Computed values

crystal & system & method & remark & frozen-atom removal energy (to take neutral Br far away with every atom frozen) [eV] \\
\hline
HBr-dosed clean amorphous HfO₂, 7.5 HBr/nm² & recoil ejection of Br from the surface, kick along the outward normal to the Br atom, which has no covalent bonds to the surface and lies 2.23 Å below the highest atom, 1.19 nm² cell at 0 K & r2SCAN+rVV10 on r2SCAN geometries & not checked against measurements; it's an ion on the surface but leaves neutral, so this includes moving an electron; a learned potential made the glass & 5.19 \\